Calculated properties

## Cu2TiN2 [P-3m1]
r²SCAN results
ρ<sub>calc</sub>: 6.665 g/cm^3
⟨d<sub>NN</sub>⟩: 2.077 Å
cell parameter a: 3.014 Å
unit-cell edge length c: 6.427 Å
mean bond length between the Cu site and its 3 nearest neighbours: 2.094 Å

## InGa<sub>2</sub>NAsP [Pm]
r²SCAN results
ρ<sub>calc</sub>: 5.335 g/cm^3
⟨d<sub>NN</sub>⟩: 2.205 Å
cell parameter a: 6.589 Å
lattice parameter b: 3.801 Å
unit-cell edge length c: 9.299 Å
conventional unit cell angle β: 90.03 °

## KVBr<sub>6</sub> [F-43m]
HSE results
ρ<sub>calc</sub>: 3.322 g/cm^3
⟨d<sub>NN</sub>⟩: 2.578 Å
cell parameter a: 10.44 Å
mean bond length between the K site and its 12 nearest neighbours: 3.697 Å

## Zn<sub>2</sub>SSe [P3m1]
GGA-PBEsol results
ρ<sub>calc</sub>: 4.824 g/cm^3
⟨d<sub>NN</sub>⟩: 2.352 Å
cell parameter a: 3.881 Å
unit-cell edge length c: 6.380 Å
mean bond length between the Zn site and its 4 nearest neighbours: 2.383 Å

## K<sub>2</sub>SrCdSb<sub>2</sub> [P-4m2]
HSE results
ρ<sub>calc</sub>: 3.879 g/cm^3
⟨d<sub>NN</sub>⟩: 3.310 Å
cell parameter a: 5.128 Å
unit-cell edge length c: 8.495 Å
mean bond length between the K site and its 9 nearest neighbours: 3.866 Å

## Fe<sub>4</sub>Rh [I4/m]
GGA-PBEsol results
ρ<sub>calc</sub>: 9.178 g/cm^3
⟨d<sub>NN</sub>⟩: 2.464 Å
cell parameter a: 6.431 Å
unit-cell edge length c: 2.855 Å
mean bond length between the Rh site and its 14 nearest neighbours: 2.663 Å

## Hf<sub>4</sub>CuAl [P4/mmm]
r²SCAN results
ρ<sub>calc</sub>: 11.55 g/cm^3
⟨d<sub>NN</sub>⟩: 2.889 Å
cell parameter a: 3.188 Å
unit-cell edge length c: 11.38 Å
mean bond length between the Hf site and its 12 nearest neighbours: 3.047 Å

## Ta<sub>4</sub>Al<sub>2</sub>CN [P-31m]
r²SCAN results
ρ<sub>calc</sub>: 11.91 g/cm^3
⟨d<sub>NN</sub>⟩: 2.345 Å
cell parameter a: 5.234 Å
unit-cell edge length c: 14.18 Å

## PtCo2Ni2Al5 [R3m]
GGA-PBEsol results
ρ<sub>calc</sub>: 7.740 g/cm^3
⟨d<sub>NN</sub>⟩: 2.448 Å
cell parameter a: 4.087 Å
unit-cell edge length c: 25.14 Å
mean bond length between the Pt site and its 8 nearest neighbours: 2.554 Å

## Na<sub>2</sub>WF<sub>6</sub> [Immm]
GGA-PBEsol results
ρ<sub>calc</sub>: 5.258 g/cm^3
⟨d<sub>NN</sub>⟩: 2.121 Å
cell parameter a: 3.613 Å
lattice parameter b: 5.362 Å
unit-cell edge length c: 11.21 Å
mean bond length between the W site and its 8 nearest neighbours: 2.075 Å

## LaAlF6 [Fm-3m], +1% uniaxial strain along [110]
HSE results
ρ<sub>calc</sub>: 3.270 g/cm^3
⟨d<sub>NN</sub>⟩: 1.875 Å
shortest bond length from F to its first coordination sphere: 1.809 Å
maximum first-shell F–neighbour separation r<sub>max</sub>: 1.811 Å
⟨ε<sub>⊥</sub>⟩: -0.405 %

## BaCdCu<sub>2</sub>P<sub>2</sub> [P-3m1]
r²SCAN results
ρ<sub>calc</sub>: 6.243 g/cm^3
⟨d<sub>NN</sub>⟩: 2.596 Å
cell parameter a: 4.096 Å

## Hf<sub>3</sub>ZrO<sub>8</sub> [P-4m2]
r²SCAN results
ρ<sub>calc</sub>: 9.472 g/cm^3
⟨d<sub>NN</sub>⟩: 2.058 Å
cell parameter a: 3.571 Å
unit-cell edge length c: 10.37 Å
mean bond length between the Zr site and its 4 nearest neighbours: 2.067 Å

## Be<sub>2</sub>Mg<sub>3</sub>Se<sub>2</sub>Te<sub>3</sub> [R3m]
r²SCAN results
ρ<sub>calc</sub>: 3.975 g/cm^3
⟨d<sub>NN</sub>⟩: 2.511 Å
cell parameter a: 4.175 Å
unit-cell edge length c: 52.44 Å
mean bond length between the Mg site and its 4 nearest neighbours: 2.650 Å

## Mg<sub>4</sub>NiPdGe<sub>2</sub> [P-6m2]
r²SCAN results
ρ<sub>calc</sub>: 4.973 g/cm^3
⟨d<sub>NN</sub>⟩: 2.632 Å
cell parameter a: 4.287 Å
unit-cell edge length c: 8.549 Å
mean bond length between the Ni site and its 11 nearest neighbours: 2.733 Å

## Ni<sub>3</sub>Mg [I4/mmm]
r²SCAN results
ρ<sub>calc</sub>: 7.047 g/cm^3
⟨d<sub>NN</sub>⟩: 2.541 Å
cell parameter a: 3.660 Å
unit-cell edge length c: 7.052 Å
mean bond length between the Ni site and its 12 nearest neighbours: 2.556 Å